DFT results

HSE06 hybrid DFT run on rhombohedral YSc2Pd4Zn (R-3m, no. 166), (11-20)-oriented surface, 9.1 Å thin film finished: N(E) within ~0.2 eV of E_F = 0.487 states/eV per atom
HSE06 hybrid DFT run on tetragonal Ti5Ni3 (P4/mmm, no. 123), (110)-oriented surface, 8.4 Å thin film finished: WF = 3.9 eV
r2SCAN meta-GGA run on ZrBi (P4/nmm), (001) surface, 18.8 Å film finished: N(E) within ~0.2 eV of E_F = 0.552 states/eV per atom
HSE06 hybrid DFT run on orthorhombic Co2Ni2GeSi3 (Fmm2, no. 42), (110)-oriented surface, 11.0 Å thin film (remark: doubtful: it includes the strain energy of another functional's geometry) finished: surface energy γ = 1.1 J/m²
HSE06 hybrid DFT run on LaAuIn, (001)-oriented slab, ≈12-Å-thick layer with the outermost La substituted by Ca, indices in the ordered crystal's lattice basis finished: N(E) within ~0.2 eV of E_F = 0.574 states/eV per atom
GGA-PBEsol run on triclinic In4Ga3Te6Se (P-1, no. 2) (remark: without LO-TO splitting) finished: maximum zone-center phonon frequency (no LO-TO splitting) = 132 cm-1
r2SCAN+rVV10 run on orthorhombic cobalt tellurite (Pnma, no. 62) (remark: not the ground state; doubtful: it includes the strain energy of another functional's geometry) finished: formation energy = -1.1 eV atom⁻¹
DFT-LDA run on rhombohedral Y6Cu18ZnGa11 (R32, no. 155) finished: N(E) within ~0.4 eV of E_F = 0.486 states/eV per atom